Br₂ClCuLi₂ (space group Cmc2₁, #36) by r²SCAN+rVV10, at 0 K, by one route -> spontaneous polarisation 29.1 μC/cm2
cesium lead trifluoride (space group R3c, #161) by r²SCAN, at 0 K, by one route -> spontaneous polarisation 2.3 μC/cm2
tungsten(VI) oxide (space group Ima2, #46) by r²SCAN, at 0 K, by one route -> spontaneous polarisation 61.8 μC/cm2
Li₂Se₃Sn (space group Cc, #9) by r²SCAN+rVV10, at 0 K, by one route -> spontaneous polarisation 47.9 μC/cm2
MoO₃·H₂O (space group P2₁, #4) by r²SCAN+rVV10, at 0 K, by one route -> spontaneous polarisation 36.4 μC/cm2
Ge₂P₂Se₆ (space group Pc, #7) by r²SCAN+rVV10, at 0 K, by one route -> spontaneous polarisation 41.6 μC/cm2
Ag₂S₄SbTm (space group C2, #5) by r²SCAN+rVV10, at 0 K, by one route -> spontaneous polarisation 34.0 μC/cm2
KNaO₃Sn₂ (space group Cm, #8) by PBEsol, at 0 K, by one route -> spontaneous polarisation 8.8 μC/cm2